{"compound": "Sr2MnNi3As4", "space_group": "P-4m2", "method": "r²SCAN", "average Bader charge of Sr [e]": 1.38, "average Bader charge of Mn [e]": 0.75, "average Bader charge of Ni [e]": -0.11, "average Bader charge of As [e]": -0.80}